Simulation summary

At the DFT-LDA level, the (110) surface of TiMoN (I41md) (7.4 Å film) (remark: doubtful: it includes the strain energy of another functional's geometry) shows a surface energy σ of 3.1 J/m2.

At the HISS level, a (110)-oriented surface of Y2ScAg (P4/mmm) (d_slab = 7.4 Å) (remark: doubtful: it includes the strain energy of another functional's geometry) shows a surface energy σ of 1.0 J/m2.

At the DFT (PBEsol) level, a (001)-oriented surface of CaCoGa4 (Pmma) (d_slab = 20.3 Å) shows a surface energy σ of 1.1 J/m2.

At the HSE06 hybrid DFT level, a (110)-oriented surface of CdZnS2 (I-42d) (d_slab = 6.0 Å) shows a surface energy σ of 0.5 J/m2.

At the r2SCAN+rVV10 level, the (111) surface of VPd3 (Pm-3m) (4.4 Å film) shows a surface energy σ of 1.9 J/m2.

At the HSE06 hybrid DFT level, a (010)-oriented surface of ScRhGe (Pnma) (d_slab = 4.1 Å) (remark: doubtful: it includes the strain energy of another functional's geometry) shows a surface energy σ of 1.8 J/m2.

At the DFT (PBEsol) level, a (100)-oriented surface of Ti3GaC (P4/mbm) (d_slab = 11.6 Å) shows a surface energy σ of 2.5 J/m2.

At the r2SCAN+D4 level, the (100) surface of La5GaSe4 (I4/m) (19.2 Å film) (remark: doubtful: it includes the strain energy of another functional's geometry) shows a surface energy σ of 1.0 J/m2.

According to SevenNet-l3i5 (machine-learned potential), a (100)-oriented surface of Fe3Ni4Ga (I4/mmm) (d_slab = 8.8 Å) has a surface energy σ of 2.0 J/m2.

At the PET-OMat-S (machine-learned potential) level, a (110)-oriented surface of CoNi2Zn (P4/mmm) (d_slab = 3.6 Å) shows a surface energy σ of 1.9 J/m2.

According to HSE06 hybrid DFT, a (100)-oriented surface of Mg3Ag3Zn2 (Immm) (d_slab = 5.0 Å) (remark: doubtful: it includes the strain energy of another functional's geometry) has a surface energy σ of 1.0 J/m2.

According to HISS, a (100)-oriented surface of Y3CTe (Cmcm) (d_slab = 7.6 Å) (remark: doubtful: it includes the strain energy of another functional's geometry) has a surface energy σ of 1.2 J/m2.

According to DFT-LDA, a (110)-oriented surface of dipotassium hexafluoronickelate (Fm-3m) (d_slab = 11.4 Å) (remark: doubtful: it includes the strain energy of another functional's geometry) has a surface energy σ of 0.2 J/m2.

At the r2SCAN+SOC level, a (001)-oriented surface of CeRuSn (C2/m) (d_slab = 4.8 Å) (remark: doubtful: it includes the strain energy of another functional's geometry) shows a surface energy σ of 1.2 J/m2.

According to DFT (PBEsol), a (100)-oriented surface of Nb6PtGa (I4/mmm) (d_slab = 7.1 Å) has a surface energy σ of 2.2 J/m2.

At the HSE06 hybrid DFT level, a (110)-oriented surface of Nb8Au (I4/mmm) (d_slab = 6.8 Å) (remark: doubtful: it includes the strain energy of another functional's geometry) shows a surface energy σ of 2.8 J/m2.

At the rev-vdW-DF2 level, a (110)-oriented surface of Mg3Au4Zn (P4/mmm) (d_slab = 4.6 Å) (remark: doubtful: it includes the strain energy of another functional's geometry) shows a surface energy σ of 1.0 J/m2.

At the r2SCAN meta-GGA level, a (100)-oriented surface of LiAg3Cl4 (I-42m) (d_slab = 8.7 Å) shows a surface energy σ of 0.3 J/m2.

At the DFT (PBEsol) level, a (001)-oriented surface of FeB-type hafnium monosilicide (d_slab = 10.4 Å) shows a surface energy σ of 2.6 J/m2.

At the optB86b-vdW level, a (10-10)-oriented surface of Sc3NiAl5 (P-62m) (d_slab = 17.3 Å) (remark: doubtful: it includes the strain energy of another functional's geometry) shows a surface energy σ of 1.7 J/m2.

At the r2SCAN meta-GGA level, a (010)-oriented surface of Hf2Zr2NbN5 (Imm2) (d_slab = 9.0 Å) shows a surface energy σ of 1.5 J/m2.

According to PBEsol+D3, the (001) surface of CsHg2GaTe4 (I222) (14.1 Å film) (remark: doubtful: it includes the strain energy of another functional's geometry) has a surface energy σ of 0.3 J/m2.

According to MEAM (force field), the (110) surface of PdAl (P213) (13.7 Å film) has a surface energy σ of 1.5 J/m2.

At the DFT (PBEsol) level, a (010)-oriented surface of CdZn2Se3 (Cc) (d_slab = 12.3 Å) shows a surface energy σ of 0.4 J/m2.